Calculated properties

Formula; Case; Theory; Remark; Mg 2p3/2 relative binding energy (substrate line set to zero) [eV]
clean MgO(100) slab; "surface Mg atom (bonded to 5 O, and to F of the adsorbate; 0.1 Å above the adsorbate-free surface's top heavy atom; one of 4 alike) beside intact adsorbed WF6, adsorbed at an areal density of 0.71/nm²"; HSE06 ΔSCF on r2SCAN+rVV10 geometries; "its lab check passed, but had no case like this; a bond of the surface opens"; 0.88